{"compound": "bare Cu(100) surface", "system": "ordered monolayer of the phosphonic acid C8H19O3P (R-PO(OH)2 → RPO3H* + ½ H2, R = octyl), 4.51 molecules per nm², 2 per cell", "method": "r2SCAN+rVV10 on rev-vdW-DF2 geometries", "remark": "not checked against measurements", "per-molecule reaction energy ΔEr (from the uncoated surface and gaseous reactant, ΔEr < 0 favorable) [eV]": -2.67, "surface work function prior to functionalisation [eV]": 4.65}